DFT results

| formula | symmetry | method | shear modulus [GPa] | Young's modulus [GPa] |
|---|---|---|---|---|
| Si2Te | Cmcm | r²SCAN+rVV10 | 22 | 55 |
| LiMgSc5V2N8 | P2/m | r²SCAN | 147 | 352 |
| FeCoAl4 | C2/m | r²SCAN | 107 | 262 |
| WMn2B4 | Immm | r²SCAN | 210 | 502 |
| MgZnAlNbO6 | R3 | r²SCAN | 101 | 260 |
| Li2TcI6 | P-31m | r²SCAN | 11 | 27 |
| WFe | P6_3/mmc | r²SCAN | 70 | 191 |
| Ni9Cu3Ge10Si2 | Pm | GGA-PBEsol | 50 | 135 |